Crystal	Theory	Remark	Result
Fm-3m SrO(100) on Pmc21 ScAlN2(110) [wurtzite (10-10)], fit 3	r²SCAN+rVV10	-	work of interfacial separation 1.16 J/m²; shortest nearest-neighbour distance across the interface 1.88 Å; interface dipole potential -1.75 eV
MoP (10$\bar{1}$1) [P$\bar{6}$m2]/HfSiO$_{4}$ (100) [I4$_{1}$/amd] interface	r²SCAN+rVV10 with HSE06 band edges	this method failed a lab check: a barrier's change between two metals on one substrate	Schottky barrier to the conduction band 2.76 eV; Schottky barrier to the valence band 4.53 eV
FeCo (110) [Pm$\bar{3}$m]/ZnSe (110) [F$\bar{4}$3m] interface	r²SCAN+rVV10 with HSE06 band edges	this method failed a lab check: a barrier's change between two metals on one substrate	Schottky barrier to the conduction band 0.356 eV; Schottky barrier to the valence band 1.99 eV
Ag (111) on a tetragonal zirconia-structured ZrO$_{2}$ (101) substrate	r²SCAN+rVV10	-	equilibrium interface separation d$_{eq}$ 2.47 Å